Simulation summary

Formula; Symmetry; Method; Remark; Result
Fe₆O₇; P1, no. 1; r²SCAN+U+rVV10; the magnetic order is undecided; "largest atomic moment 3.80 μB; magnetisation 0.08 T; lead of parallel spins over the best other order -106 meV per magnetic atom"
CsNi₁₂N₄; P4/mmm, no. 123; r²SCAN; the magnetic order is undecided; "largest atomic moment 1.02 μB; magnetisation 0.38 T; size of the spin polarisation at Fermi level 41 %; lead of parallel spins over the best other order 0.0 meV per magnetic atom"
ZrVB₄; Pbam, no. 55; r²SCAN; the magnetic order is undecided; "largest atomic moment 0.24 μB; magnetisation 0.00 T; size of the spin polarisation at Fermi level 0.00 %; lead of parallel spins over the best other order -1 meV per magnetic atom"
BaMn4FeGe2Sb; P4/nmm; r²SCAN; the magnetic order is undecided; "largest atomic moment 4.09 μB; magnetisation 0.58 T; size of the spin polarisation at Fermi level 50 %; lead of parallel spins over the best other order -71 meV per magnetic atom"